Simulation summary

With r²SCAN+rVV10, we obtain for a gain peak (mostly the Si-H stretch of SiH bonded to three Si) in the infrared difference spectrum (after less before, reacting groups only, field normal to the surface, 20 cm-1 line width) of the step SiH4(g) → SiH3* + H* (at two neighbouring top atoms (bare Si and bare Si)) on Si(111) slab with H atoms on the remaining surface sites (1.2 nm² cell) (remark: not checked against measurements; the product may have lower forms) an infrared intensity gained (per cell, as that of one line of the same height) of 11 km/mol.
Calculations on a gain peak (mostly the bend of OH bonded to Si; the lower in wavenumber of 2 such) in the infrared difference spectrum (after less before, reacting groups only, field normal to the surface, 20 cm-1 line width) of the step O-H* + SiMe3(NEt2) → O-SiMe2(NEt2)* + CH4 on α-cristobalite SiO2(101) with 4.9 single silanols per nm² (1.6 nm² cell) with r²SCAN+rVV10 (remark: not checked against measurements; the product may have lower forms) yield an infrared intensity gained (per cell, as that of one line of the same height) of 33 km/mol.